Si: the Si(001) surface with 1 B, 1 P and 1 H added, and 1 Si removed, structure 25a201; DFT (r2SCAN); energy from the start -1.45 eV
HfO2: monoclinic HfO2 with 3 H added, in charge state +1, structure 271540; PBEsol; energy from the start 0.16 eV
SiC: 4H-SiC with 3 C added, in charge state +1, structure 13c2f5; PBEsol; energy from the start -5.23 eV
MgO: MgO with 2 B, 1 C and 1 O added, and 2 Mg removed, in charge state +1, structure 2100f3; DFT (r2SCAN); energy from the start -3.63 eV
ZrO2: monoclinic ZrO2 with 2 H added, structure 0525fc; DFT (r2SCAN); energy from the start -2.72 eV
C: diamond with 4 H added, in charge state −1, structure f7be8d; PBEsol; energy from the start -4.36 eV